Calculations on Bi2Se2IBr (space group Pm) (+2.4% uniaxial strain along [001], other dimensions held) with rVV10 yield a lowest q = 0 optical phonon frequency ν_opt (minus sign if imaginary) of 36.64 cm⁻¹. With AM05, we obtain for Ni2AuAg (space group Fm-3m) a lowest q = 0 optical phonon frequency ν_opt (minus sign if imaginary) of 138.4 cm⁻¹. Calculations on Y4SnN2S (space group P-6m2) with DFT (PBEsol) yield a mean density of states in a window of roughly ±0.2 eV centred on EF of 0.306 states/eV per atom, a Hill-averaged shear modulus GH of 72.04 GPa, a polycrystalline Young's modulus (Hill) of 178.1 GPa, a C11 of 201.1 GPa, a C12 of 63.22 GPa and a C13 of 66.70 GPa. Calculations on MgBeSn2P2As2 (space group P1) (+1% biaxial strain in the (001) plane) with DFT (PBEsol) yield a calculated bandgap of 0.71 eV. With DFT (PBEsol), we obtain for AuCd5 (space group P-62m) (remark: without LO-TO splitting) a highest phonon wavenumber at q = 0 (without LO–TO splitting) of 155 cm⁻¹. With HSE06 hybrid DFT, we obtain for TiMnTe4 (space group P-3m1) (at 1.5 GPa) a magnetic moment per atom of 0.52 μB per atom. Calculations on ilmenite-type ZnTiO3 (space group R-3) (+1.2% biaxial strain in the (0001) plane) with HSE06 hybrid DFT yield a calculated direct band gap of 4.776 eV. Experimentally, unstrained ZnTiO3 (R-3) has a band gap of 3.1 eV. With r2SCAN+rVV10, we obtain for In5P4Sb (space group R3m) a formation enthalpy of -0.28 eV atom⁻¹. With PBE0, we obtain for Sn4GeSe5 (space group R-3m) a mean atomic volume of 26.2 Å³/atom. Calculations on LaInGe (space group P3m1) with DFT (PBEsol) yield a lowest q = 0 optical phonon frequency ν_opt (minus sign if imaginary) of 108.8 cm⁻¹. With HSE06 hybrid DFT, we obtain for Al2GaB2P5 (space group Cm) (+1.5% uniaxial strain along [010]) a calculated bandgap of 1.32 eV. Calculations on YSc2InN4 (space group I4/mmm) (+1% uniaxial strain along [110]) with GW (G0W0 from PBEsol) yield a calculated bandgap of 1.66 eV.